Calculated properties

We ran r²SCAN on cubic CrIr3 (Pm-3m) (T/K = 300) and found that its ω at 50% κph accumulation is 101 cm^-1 and its ω at 90% κph accumulation is 166 cm^-1.
We ran r²SCAN on monoclinic Ba2LaSbO6 (C2/m) (T/K = 300) and found that its ω at 50% κph accumulation is 83 cm^-1 and its ω at 90% κph accumulation is 342 cm^-1.
When spinel CdFe2O4 (Fd-3m) (T/K = 300) is calculated with r2SCAN+U, the ω at 50% κph accumulation is 56 cm^-1 and the ω at 90% κph accumulation is 187 cm^-1.
We ran r²SCAN on tetragonal Ca2MgNpN4 (I4/mmm) (T/K = 300) and found that its ω at 50% κph accumulation is 61 cm^-1 and its ω at 90% κph accumulation is 259 cm^-1.